Compound  Space group  Case  Method  Remark  Result
TaGe2(10-10)/CdSnAs2(110)  -  -  r2SCAN+rVV10  -  shortest interatomic distance across the interface 2.44 angstrom; interfacial dipole energy -0.635 eV
Sc3InN(111)/ZrS2(0001)  -  -  r2SCAN+rVV10  this method failed a lab check: work of separation  work of separation W_sep 1.87 J m-2
PtAs2(100)/LaAsTe(101)  -  -  r2SCAN+rVV10  -  work of separation W_sep 0.752 J m-2; shortest interatomic distance across the interface 2.61 angstrom; interfacial dipole energy 1.23 eV
SnSe(010) [Cmcm]/BaZrO3(100), coincidence cell 2  -  -  r2SCAN+rVV10  -  work of separation W_sep 0.576 J m-2; shortest interatomic distance across the interface 2.17 angstrom; interfacial dipole energy 0.622 eV
Ni(001) on Ta2O5(111) (B-type pentoxide structure)  -  -  r2SCAN+rVV10 with HSE06 band edges  -  n-type SBH 1.07 eV
Mg2TaN3  Cmc21  -  r2SCAN meta-GGA  -  ΔE_f -1.3 eV per atom
NiAl(110) on HfO2(001) (tetragonal zirconia structure)  -  -  r2SCAN+rVV10  this method failed a lab check: a work of adhesion's change between two substrates  work of separation W_sep 0.900 J m-2; W_adh (upper limit 2 × metal surface energy) 0.904 J m-2; contact angle 123 degrees
perovskite CaSnO3(010)/GaAs(100), coincidence cell 2  -  -  r2SCAN+rVV10  -  work of separation W_sep 1.67 J m-2; shortest interatomic distance across the interface 1.94 angstrom; interfacial dipole energy -0.0111 eV
Cu6TaNbTe8  P-4m2  -  r2SCAN meta-GGA  -  volume 26 Å3/atom
P21/c Ba3P14(010) on Pmn21 Cu2CdSiS4(110)  -  -  r2SCAN+rVV10  -  work of separation W_sep 0.713 J m-2; shortest interatomic distance across the interface 2.22 angstrom; interfacial dipole energy -0.0402 eV
Mo on amorphous HfO2  -  -  r2SCAN meta-GGA  a learned potential made the glass; this method failed a lab check: effective work function on HfO₂  effective metal work function 3.99 eV
Sr3Al2Sn2  Immm  partner: MgO(001)  r2SCAN+rVV10  -  W_adh with MgO(001) (DFT, r²SCAN+rVV10) 0.44 J m-2; ratio of work of adhesion to work of cohesion for the interface with MgO(001) (DFT, r2SCAN+rVV10) 0.44; excess energy per unit area of the interface with MgO(001) (r²SCAN with rVV10 nonlocal correlation) 1.33 J m-2